Simulation summary

Task: estimate the DFT (PBE) result for zirconium ruthenium silicide (ZrRuSi$_{2}$) [Pmn2$_{1}$, no. 31].
Answer: density of states within about 0.2 eV of the Fermi level 0.513 states/eV per atom

Q: What does DFT (PBEsol) give for GeSi$_{5}$ [P3m1, no. 156] (at p = 2 GPa) (remark: without LO-TO splitting)?
A: The top optical phonon is 509 cm⁻¹.

Q: What does PET-MAD-S 1.6 (machine-learned potential) give for In2GaSb2Bi [Cm]?
A: The lowest optical phonon at the zone centre (negative if imaginary) is 42.29 cm⁻¹.

Task: estimate the DFT (PBE) result for Ti$_{3}$Ir$_{3}$GeSi$_{2}$ [P$\bar{6}$2m, no. 189].
Answer: volume 15.0 Å³ per atom

Q: What does r2SCAN meta-GGA give for the Ni-Ag-Sn compound Ni$_{2}$AgSn [Fm$\bar{3}$m, no. 225] (remark: without LO-TO splitting)?
A: The top optical phonon is 204 cm⁻¹.

Q: What does PW91 give for ZrHfGe2Si2 [C2] (-2.25% uniaxial strain along [001])?
A: The density of states within about 0.2 eV of the Fermi level is 0.308 states/eV per atom.

Task: estimate the PET-OMAD-S (machine-learned potential) result for La$_{2}$SnN$_{2}$S$_{2}$ [P$\bar{6}$m2, no. 187] (at p = 3 GPa).
Answer: volume 19.5 Å³ per atom

Q: What does DFT (PBE) give for FeNi3B4 [Pm] (+1.8% shear strain between [010] and [001])?
A: The net moment is 0.11 μB per atom.

Task: estimate the RPBE result for rhombohedral V$_{2}$O$_{3}$.
Answer: largest spin moment on one atom 1.033 μB
Experiment gives it an ordered moment of 1.2 μB (for V).

Task: estimate the DFT (PBE) result for titanium molybdenum carbide (Ti$_{4}$Mo$_{4}$C$_{5}$) [Cm, no. 8] ((010) biaxial strain, ε = +2%).
Answer: volume 12.4 Å³ per atom

Q: What does HSE06 hybrid DFT give for manganese vanadium oxide (MnVO$_{3}$) [R$\bar{3}$, no. 148]?
A: The largest spin moment on one atom is 4.041 μB.

Q: What does DFT (PBEsol) give for ZrSiO$_{4}$ [P2, no. 3]?
A: The energy of formation is -3.05 eV per atom.
When ZrSiO4 (phase not stated) is measured, the formation enthalpy is -3.4961 eV/atom (single crystal, 298.15 K, derived from oxide decomposition equilibrium).

Q: What does DFT (PBE) give for the Au-Mg-Pt compound AuMgPt$_{4}$ [P$\bar{6}$, no. 174]?
A: The density of states within about 0.2 eV of the Fermi level is 0.658 states/eV per atom.

Q: What does PET-MAD-S 1.6 (machine-learned potential) give for bismuth gallium nitride (BiGa$_{2}$N$_{3}$) [Cm, no. 8] (remark: without LO-TO splitting)?
A: The top optical phonon is 715 cm⁻¹.

Q: What does PBE+U give for TmEu2ReC7 [Cmcm]?
A: The lattice constant a is 3.788 Å, the lattice constant b is 17.89 Å and the lattice constant c is 8.108 Å.

Q: What does DFT (PBEsol) give for CrB-type YSi [Cmcm]?
A: The density is 4.612 g/cm³, the mean distance to the nearest neighbour is 2.703 Å, the lattice constant a is 4.235 Å, the lattice constant b is 10.46 Å, the lattice constant c is 3.804 Å and the mean distance from the Y site to its 15 nearest neighbours is 3.339 Å.
Measurements on it find a density of 4.53 g/cm³ (X-ray) and a = 4.25 Å (on the paper's own axes).

Task: estimate the SCAN result for molybdenum rhenium selenide (MoReSe$_{4}$) [P$\bar{6}$m2, no. 187] (at p = 1 GPa).
Answer: density of states within about 0.2 eV of the Fermi level 0.478 states/eV per atom

Q: What does SCAN give for hafnium zirconium tantalum nitride (Hf$_{2}$Zr$_{3}$TaN$_{6}$) [P3m1, no. 156] ((0001) biaxial strain, ε = -4.5%)?
A: The calculated band gap is 0.00 eV.

Task: estimate the DFT (PBEsol) result for the Co-Pt-Pd-Ni compound CoPtPdNi [Pm, no. 6] ((001) biaxial strain, ε = -1%).
Answer: calculated band gap 0.00 eV

Q: What does r2SCAN meta-GGA give for BaSrRu2O6 [Amm2] (remark: doubtful)?
A: The density of states at the Fermi level is 0.416 states/eV per atom, the spin polarisation near the Fermi level is -3.56 % and the largest spin moment on one atom is 0.930 μB.

Task: estimate the PBE+D3 result for ordered Al$_{0.75}$In$_{0.25}$P [P$\bar{4}$3m, no. 215] ((001) biaxial strain, ε = -0.5%) (remark: without LO-TO splitting).
Answer: top optical phonon 429 cm⁻¹

Q: What does WC give for Ti2HfCN2 [P3m1] (+1% biaxial strain in the (0001) plane)?
A: The density of states within about 0.2 eV of the Fermi level is 0.371 states/eV per atom.

Task: estimate the BLYP result for ScGe [Cmcm] (+1% biaxial strain in the (100) plane).
Answer: density of states within about 0.2 eV of the Fermi level 0.535 states/eV per atom and mean Fermi velocity 4.095 10⁵ m/s

Q: What does r2SCAN meta-GGA give for InGaBN3 [I4mm]?
A: The calculated band gap is 0.00 eV.